Q: What does transition-state theory with Eckart tunneling on PBE0-D3(BJ)//ωB97X-D3(BJ) (ωB97X-V for some structures) give for the vapor-phase oxidative addition (OA) step Ru(C6H6) + HF → RuH(C6H6)F (remark: the same calculation in ωB97M-V missed its lab check on rates; needs a change of spin, so may be far slower; may be far slower at low pressure; a path in another spin may be far faster)?
A: The log10(k∞/cm³ molecule⁻¹ s⁻¹) at 100 °C on the triplet surface is -15.1, the log10(k∞/cm³ molecule⁻¹ s⁻¹) at 200 °C on the triplet surface is -14.3, the log10(k∞/cm³ molecule⁻¹ s⁻¹) at 300 °C on the triplet surface is -13.7 and the log10(k∞/cm³ molecule⁻¹ s⁻¹) at 400 °C on the triplet surface is -13.2.

Q: What does transition-state theory with Eckart tunneling on ωB97M-V//ωB97X-D3(BJ) give for PtCl2(CO)2 + H2O2 → Pt(OOH)Cl(CO)2 + HCl (gas-phase protonolysis) (remark: this method missed its lab check on rates)?
A: The log₁₀ of the second-order rate constant (cm³ molecule⁻¹ s⁻¹) in the infinite-pressure limit at 100 °C is -24.3, the log₁₀ of the second-order rate constant (cm³ molecule⁻¹ s⁻¹) in the infinite-pressure limit at 200 °C is -22.3, the log₁₀ of the second-order rate constant (cm³ molecule⁻¹ s⁻¹) in the infinite-pressure limit at 300 °C is -21.0 and the log₁₀ of the second-order rate constant (cm³ molecule⁻¹ s⁻¹) in the infinite-pressure limit at 400 °C is -20.0.

Q: What does transition-state theory with Eckart tunneling on PBE0-D3(BJ)//ωB97X-D3(BJ) give for the gas-phase oxygen atom transfer reaction RuCl2(CO)2 + N2O → RuOCl2(CO)2 + N2 (remark: the same calculation in ωB97M-V missed its lab check on rates; a far lower saddle may exist)?
A: The log₁₀ of the second-order rate constant (cm³ molecule⁻¹ s⁻¹) in the infinite-pressure limit at 100 °C is -28.6, the log₁₀ of the second-order rate constant (cm³ molecule⁻¹ s⁻¹) in the infinite-pressure limit at 200 °C is -25.3, the log₁₀ of the second-order rate constant (cm³ molecule⁻¹ s⁻¹) in the infinite-pressure limit at 300 °C is -23.1 and the log₁₀ of the second-order rate constant (cm³ molecule⁻¹ s⁻¹) in the infinite-pressure limit at 400 °C is -21.6.

Q: What does transition-state theory with Eckart tunneling on PW6B95-D3(BJ)//ωB97X-D3(BJ) give for SnCl2 + PH3 → Sn(PH2)Cl + HCl (gas-phase protonolysis) (remark: the same calculation in ωB97M-V missed its lab check on rates)?
A: The log₁₀ of the second-order rate constant (cm³ molecule⁻¹ s⁻¹) in the infinite-pressure limit at 100 °C is -24.8, the log₁₀ of the second-order rate constant (cm³ molecule⁻¹ s⁻¹) in the infinite-pressure limit at 200 °C is -22.3, the log₁₀ of the second-order rate constant (cm³ molecule⁻¹ s⁻¹) in the infinite-pressure limit at 300 °C is -20.7 and the log₁₀ of the second-order rate constant (cm³ molecule⁻¹ s⁻¹) in the infinite-pressure limit at 400 °C is -19.5.

Q: What does transition-state theory with Eckart tunneling on PBE0-D3(BJ)//ωB97X-D3(BJ) give for the gas-phase protolysis TaHCl4 + H2 → TaH2Cl3 + HCl (remark: the same calculation in ωB97M-V missed its lab check on rates)?
A: The log₁₀ of the second-order rate constant (cm³ molecule⁻¹ s⁻¹) in the infinite-pressure limit at 100 °C is -29.9, the log₁₀ of the second-order rate constant (cm³ molecule⁻¹ s⁻¹) in the infinite-pressure limit at 200 °C is -26.0, the log₁₀ of the second-order rate constant (cm³ molecule⁻¹ s⁻¹) in the infinite-pressure limit at 300 °C is -23.5 and the log₁₀ of the second-order rate constant (cm³ molecule⁻¹ s⁻¹) in the infinite-pressure limit at 400 °C is -21.7.

Q: What does transition-state theory with Eckart tunneling on ωB97M-V//ωB97X-D3(BJ) give for the vapor-phase oxidative addition (OA) step Co(CH2CHCH2)(CO)2 + CH3CH2I → Co(CH2CHCH2)(C2H5)I(CO)2 (remark: this method missed its lab check on rates; may be far slower at low pressure; backside and radical paths weren't searched)?
A: The log₁₀ of the second-order rate constant (cm³ molecule⁻¹ s⁻¹) in the infinite-pressure limit at 100 °C is -32.8, the log₁₀ of the second-order rate constant (cm³ molecule⁻¹ s⁻¹) in the infinite-pressure limit at 200 °C is -29.2, the log₁₀ of the second-order rate constant (cm³ molecule⁻¹ s⁻¹) in the infinite-pressure limit at 300 °C is -26.7 and the log₁₀ of the second-order rate constant (cm³ molecule⁻¹ s⁻¹) in the infinite-pressure limit at 400 °C is -25.0.

Task: estimate the transition-state theory with Eckart tunneling on PBE0-D3(BJ)//ωB97X-D3(BJ) result for the gas-phase ligand exchange RhCl3 + Si(CH3)3(N(CH3)2) → Rh(N(CH3)2)Cl2 + SiCl(CH3)3 (remark: not checked against measurements; in ωB97M-V at 300 °C it's limited by collisions, so only an upper bound; a ground state's spin is unsure; needs a change of spin, so may be far slower; overstated, as the saddle lies below the reactants).
Answer: base-10 logarithm of the bimolecular rate constant in cm³ molecule⁻¹ s⁻¹ for the singlet path at 100 °C in the high-pressure limit -9.6, base-10 logarithm of the bimolecular rate constant in cm³ molecule⁻¹ s⁻¹ for the singlet path at 200 °C in the high-pressure limit -9.5, base-10 logarithm of the bimolecular rate constant in cm³ molecule⁻¹ s⁻¹ for the singlet path at 300 °C in the high-pressure limit -9.6 and base-10 logarithm of the bimolecular rate constant in cm³ molecule⁻¹ s⁻¹ for the singlet path at 400 °C in the high-pressure limit -10.1

Task: estimate the transition-state theory with Eckart tunneling on r2SCAN-D4//ωB97X-D3(BJ) result for gas-phase ligand exchange between TaH3I2 and SiH4 to form TaH4I and SiH3I (remark: not checked against measurements).
Answer: log₁₀ of the second-order rate constant (cm³ molecule⁻¹ s⁻¹) in the infinite-pressure limit at 100 °C -25.9, log₁₀ of the second-order rate constant (cm³ molecule⁻¹ s⁻¹) in the infinite-pressure limit at 200 °C -22.2, log₁₀ of the second-order rate constant (cm³ molecule⁻¹ s⁻¹) in the infinite-pressure limit at 300 °C -19.9 and log₁₀ of the second-order rate constant (cm³ molecule⁻¹ s⁻¹) in the infinite-pressure limit at 400 °C -18.8

Task: estimate the transition-state theory with Eckart tunneling on PBE0-D3(BJ)//ωB97X-D3(BJ) result for IrCl3 + HCOOH → Ir(HCOO)Cl2 + HCl (gas-phase protonolysis) (remark: the same calculation in ωB97M-V missed its lab check on rates; overstated, as the saddle lies below the reactants; strong spin-orbit coupling is left out).
Answer: log₁₀ of the second-order rate constant (cm³ molecule⁻¹ s⁻¹) in the infinite-pressure limit at 100 °C -14.5, log₁₀ of the second-order rate constant (cm³ molecule⁻¹ s⁻¹) in the infinite-pressure limit at 200 °C -14.5, log₁₀ of the second-order rate constant (cm³ molecule⁻¹ s⁻¹) in the infinite-pressure limit at 300 °C -14.5 and log₁₀ of the second-order rate constant (cm³ molecule⁻¹ s⁻¹) in the infinite-pressure limit at 400 °C -14.4

Task: estimate the transition-state theory with Eckart tunneling on ωB97M-V//ωB97X-D3(BJ) result for the gas-phase abstraction Rh(EtCp)(cod) + CH3 → Rh(cyclo[CH2CH2CHCHCH2CHCHCH])(EtCp) + CH4 (cod: 1,5-cyclooctadiene) (remark: not checked against measurements).
Answer: log₁₀ of the second-order rate constant (cm³ molecule⁻¹ s⁻¹) in the infinite-pressure limit at 100 °C -17.7, log₁₀ of the second-order rate constant (cm³ molecule⁻¹ s⁻¹) in the infinite-pressure limit at 200 °C -16.9, log₁₀ of the second-order rate constant (cm³ molecule⁻¹ s⁻¹) in the infinite-pressure limit at 300 °C -16.2 and log₁₀ of the second-order rate constant (cm³ molecule⁻¹ s⁻¹) in the infinite-pressure limit at 400 °C -15.8

Task: estimate the transition-state theory with Eckart tunneling on PW6B95-D3(BJ)//ωB97X-D3(BJ) result for the gas-phase ligand exchange MoHCp(CO)3 + AlCl3 → MoCpCl(CO)3 + AlHCl2 (remark: not checked against measurements).
Answer: log₁₀ of the second-order rate constant (cm³ molecule⁻¹ s⁻¹) in the infinite-pressure limit at 100 °C -24.1, log₁₀ of the second-order rate constant (cm³ molecule⁻¹ s⁻¹) in the infinite-pressure limit at 200 °C -21.8, log₁₀ of the second-order rate constant (cm³ molecule⁻¹ s⁻¹) in the infinite-pressure limit at 300 °C -20.6 and log₁₀ of the second-order rate constant (cm³ molecule⁻¹ s⁻¹) in the infinite-pressure limit at 400 °C -19.7

Q: What does transition-state theory with Eckart tunneling on PBE0-D3(BJ)//ωB97X-D3(BJ) give for the gas-phase reaction CpRh(C2H4)2 + PH3 → Rh(C2H4)2(PH2) + C5H6 (remark: the same calculation in ωB97M-V missed its lab check on rates)?
A: The log₁₀ of the second-order rate constant (cm³ molecule⁻¹ s⁻¹) in the infinite-pressure limit at 100 °C is -30.3, the log₁₀ of the second-order rate constant (cm³ molecule⁻¹ s⁻¹) in the infinite-pressure limit at 200 °C is -26.8, the log₁₀ of the second-order rate constant (cm³ molecule⁻¹ s⁻¹) in the infinite-pressure limit at 300 °C is -24.5 and the log₁₀ of the second-order rate constant (cm³ molecule⁻¹ s⁻¹) in the infinite-pressure limit at 400 °C is -22.9.

Q: What does transition-state theory with Eckart tunneling on CCSD(T)//ωB97X-D3(BJ) give for gas-phase ligand exchange between BHCl2 and SiH4 to form BH2Cl and SiH3Cl (remark: not checked against measurements)?
A: The log₁₀ of the second-order rate constant (cm³ molecule⁻¹ s⁻¹) in the infinite-pressure limit at 100 °C is -26.5, the log₁₀ of the second-order rate constant (cm³ molecule⁻¹ s⁻¹) in the infinite-pressure limit at 200 °C is -23.7, the log₁₀ of the second-order rate constant (cm³ molecule⁻¹ s⁻¹) in the infinite-pressure limit at 300 °C is -21.8 and the log₁₀ of the second-order rate constant (cm³ molecule⁻¹ s⁻¹) in the infinite-pressure limit at 400 °C is -20.4.

Task: estimate the transition-state theory with Eckart tunneling on CCSD(T)//ωB97X-D3(BJ) result for Ta(NH2)3Cl2 + NH3 → Ta(NH2)4Cl + HCl (gas-phase protonolysis) (remark: the same calculation in ωB97M-V missed its lab check on rates; its basis overbinds saddles with such heavy atoms, so the barrier is probably too low).
Answer: log₁₀ of the second-order rate constant (cm³ molecule⁻¹ s⁻¹) in the infinite-pressure limit at 100 °C -19.8, log₁₀ of the second-order rate constant (cm³ molecule⁻¹ s⁻¹) in the infinite-pressure limit at 200 °C -18.5, log₁₀ of the second-order rate constant (cm³ molecule⁻¹ s⁻¹) in the infinite-pressure limit at 300 °C -17.6 and log₁₀ of the second-order rate constant (cm³ molecule⁻¹ s⁻¹) in the infinite-pressure limit at 400 °C -16.9

Task: estimate the transition-state theory with Eckart tunneling on PBE0-D3(BJ)//ωB97X-D3(BJ) result for the gas-phase protolysis MoI4 + HCl → MoClI3 + HI (remark: the same calculation in ωB97M-V missed its lab check on rates; part of the path wasn't followed, so the barrier may be higher).
Answer: log₁₀ of the second-order rate constant (cm³ molecule⁻¹ s⁻¹) in the infinite-pressure limit at 100 °C -18.3, log₁₀ of the second-order rate constant (cm³ molecule⁻¹ s⁻¹) in the infinite-pressure limit at 200 °C -17.1, log₁₀ of the second-order rate constant (cm³ molecule⁻¹ s⁻¹) in the infinite-pressure limit at 300 °C -16.3 and log₁₀ of the second-order rate constant (cm³ molecule⁻¹ s⁻¹) in the infinite-pressure limit at 400 °C -15.7

Q: What does transition-state theory with Eckart tunneling on PBE0-D3(BJ)//ωB97X-D3(BJ) give for the gas-phase protolysis Pt(CH3)2(cod) + CH3CH(CH3)OH → Pt(CH3CH(CH3)O)(CH3)(cod) + CH4 (cod: 1,5-cyclooctadiene) (remark: the same calculation in ωB97M-V missed its lab check on rates)?
A: The log₁₀ of the second-order rate constant (cm³ molecule⁻¹ s⁻¹) in the infinite-pressure limit at 100 °C is -31.9, the log₁₀ of the second-order rate constant (cm³ molecule⁻¹ s⁻¹) in the infinite-pressure limit at 200 °C is -28.7, the log₁₀ of the second-order rate constant (cm³ molecule⁻¹ s⁻¹) in the infinite-pressure limit at 300 °C is -26.6 and the log₁₀ of the second-order rate constant (cm³ molecule⁻¹ s⁻¹) in the infinite-pressure limit at 400 °C is -25.1.